First-principles data

With AM05, we obtain for Lu₂AlNbO₇ (Cm, #8) (-0.8% biaxial strain parallel to (001)) a calculated band gap of 4.08 eV.

Calculations on half-Heusler ErPdSb with DFT (PBEsol) yield a net magnetic moment μ of 0.90 μ_B/atom.

Calculations on CsHg₂GaTe₄ (I222, #23) with HSE06 hybrid DFT yield a formation energy from the elements of -0.55 eV atom⁻¹.

Calculations on Ga2AlAs3 (Cmc21) (-0.5% uniaxial strain along [100]) with DFT (PBEsol) yield an elastic strain energy of 0.210 meV/atom and an axial stress under uniaxial loading (tensile positive) of -0.551 GPa.